[GGA-PBEsol] Au₃Mo (I4/mmm, #139): enthalpy of formation = 0.31 eV/atom
[HSE] Sr4BiSbBr2 (P21/m), 2 + 2 superlattice: calculated E_g = 1.33 eV
[MACE-MPA-0 (machine-learned potential)] TiZrLa₂SiGe (P222₁, #17), 1:1 superlattice: enthalpy of formation = -0.62 eV/atom
[mBEEF] Ni₄MoV (Pmmm, #47), 1:1 superlattice: enthalpy of formation = -0.15 eV/atom
[r²SCAN] CuPdTe₂Se₂ (P2/m, #10), 1:1 superlattice: average volume per atom = 21.9 A^3/atom
[GGA-PBEsol] cubic Laves phase Al₂La (Fd3̄m, #227): bulk modulus B_0 = 72 GPa; vs measured: bulk modulus 69 GPa
[DFT-LDA] Pd₃Pt₂Co₂Fe (P4/nmm, #129), 2:2 superlattice: net spin moment = 0.95 μ_B/atom
[GGA-PBEsol] Ga₂Ag₃Cu₃Ca₄ (R3̄m, #166), 1:1 superlattice: bulk modulus B_0 = 66 GPa